Calculated properties

According to LAK on r2SCAN geometries, an O atom (of a hydroxyl; neighbours Ga at 1.88 Å (which has 4 O), Ga at 2.04 Å (3 O); H at 0.972 Å; 0.97 Å from the defect) at interstitial H (charge -1; as a hydroxyl; nearest metals Ga at 2.4 Å, Ga at 2.5 Å, In at 3.1 Å, Ga at 3.3 Å and Ga at 3.3 Å) in amorphous In-Ga-Zn oxide (In:Ga:Zn = 1:2:1) (remark: such values missed their lab check; a learned potential made the glass; metals trap two of the electrons, and in HSE06 such forms are almost never as stable as charge +1; includes a lasting rearrangement of the glass) has an oxygen-17 quadrupolar coupling C_Q of -6.35 MHz and an EFG tensor asymmetry of 0.73.
According to LAK on r2SCAN geometries, a hydroxyl's H at an O vacancy holding two H (charge +2) in amorphous In-Ga-Zn oxide (In:Ga:Zn = 5:1:3) (remark: such values missed their lab check, which had only other elements; a learned potential made the glass; some sites include a lasting rearrangement of the glass) has a ²H quadrupole coupling e²qQ/h (C_Q), average magnitude over 6 sites of 0.216 MHz, a lower end of the range of ²H C_Q magnitudes at 6 sites of 0.139 MHz, a ²H nuclear quadrupole coupling constant C_Q (absolute value, maximum over 6 sites) of 0.275 MHz, a 1σ spread in the magnitude of C_Q(²H) across 6 sites of 0.046 MHz, a mean ²H abs(C_Q), 3 sites whose O is bonded to 3 In of 0.203 MHz and an absolute ²H quadrupole coupling constant C_Q, averaged over the 3 sites where the attached O is coordinated by 1 In and 2 Zn of 0.229 MHz.
At the binary-encounter-Bethe (BEB) theory on G0W0 levels//ωB97X-D3(BJ) level, gaseous WOCl4(OH2) (name: aquatetrachlorooxotungsten) (remark: not checked against measurements) shows a 12 eV total electron ionisation (EI) cross-section of 0.281 Å², a 15 eV total electron ionisation (EI) cross-section of 2.76 Å², a 20 eV total electron ionisation (EI) cross-section of 8.00 Å², a 30 eV total electron ionisation (EI) cross-section of 15.0 Å², a 50 eV total electron ionisation (EI) cross-section of 20.8 Å² and a 70 eV total electron ionisation (EI) cross-section of 22.0 Å².
At the transition-state theory with Eckart tunneling on ωB97M-V//ωB97X-D3(BJ) level, gas-phase ligand exchange between SiCl<sub>3</sub>CH<sub>3</sub> and Al(CH<sub>3</sub>)<sub>3</sub> to form SiCl<sub>2</sub>(CH<sub>3</sub>)<sub>2</sub> and Al(CH<sub>3</sub>)<sub>2</sub>Cl (remark: not checked against measurements) shows a log₁₀ of the rate coefficient in cm³ molecule⁻¹ s⁻¹ at 100 °C in the high-pressure limit of -27.0, a log₁₀ of the rate coefficient in cm³ molecule⁻¹ s⁻¹ at 200 °C in the high-pressure limit of -24.6, a log₁₀ of the rate coefficient in cm³ molecule⁻¹ s⁻¹ at 300 °C in the high-pressure limit of -23.0 and a log₁₀ of the rate coefficient in cm³ molecule⁻¹ s⁻¹ at 400 °C in the high-pressure limit of -21.8.
According to r2SCAN+rVV10, the reaction MeOH → OMe* + H* (dissociative adsorption) on bare monoclinic HfO2(-111) (1.31 nm² cell) (remark: not checked against measurements) has a ΔE<sub>ads</sub> of the pre-reaction complex (negative when bound) of -1.58 eV and a ΔE from reactants at infinite separation to product of -1.63 eV.
According to LAK on r2SCAN geometries, an O atom (neighbours In at 2.08 Å (which has 5 O), In at 2.19 Å (5 O), In at 2.22 Å (4 O), In at 2.43 Å (5 O); 3.19 Å from the defect) at an O vacancy (charge +1; the missing O was bonded to 2 In and 1 Ga; nearest metals In at 1.8 Å, In at 2.2 Å, Ga at 2.8 Å, In at 3.2 Å and In at 3.5 Å) in amorphous phase of In-Ga-Zn-O with 10:1:1 cation stoichiometry (remark: a learned potential made the glass; it may ionize in a larger cell; this form is never the stable one in HSE06) has a s-channel spin population in the atom's projector augmented-wave sphere of 0.007 electrons and a p-orbital spin population in the atom's PAW sphere of 0.081 electrons.
At the RPBE on r2SCAN geometries level, Zn on Zr's site in ZrSi2 [Cmcm] (remark: not checked against measurements) shows a solution energy of Zn relative to bulk Zn and bulk Zr of 3.94 eV.
At the r2SCAN meta-GGA level, an In atom (bonded to 4 O; 3.14 Å from the defect) at an O vacancy with one H 2.1 Å away (charge -1; as H on metal; the missing O was bonded to 2 Ga and 1 Zn; the metals nearest to the vacant site are Ga at 1.4 Å, Ga at 1.4 Å, Zn at 1.9 Å, Ga at 3.8 Å and In at 3.8 Å) in low-density amorphous InGaZnO<sub>4</sub> (5.24 g/cm³) (remark: not checked against measurements; a learned potential made the glass; metals trap two of the electrons, and in HSE06 such forms are almost never as stable as charge +1; without the cell's charged background, about 0.2 eV higher per unit of positive charge; with the core hole its sign may differ) shows an initial-state ΔBE(In 1s) vs. the In mean in the defect-free film of -0.08 eV and a ΔE<sub>B</sub>(In 1s, initial state) with respect to the same site in the defect-free cell of -0.06 eV.